Simulation summary

formula, symmetry, system, functional, remark, top zone-centre optical mode [1/cm]
Pt2Se3Te, "P3m1, trigonal", at 2 GPa, rVV10, without LO-TO splitting, 203
Ba2ZrSnO6, Fm-3m, at 4 GPa, DFT (r2SCAN), without LO-TO splitting, 808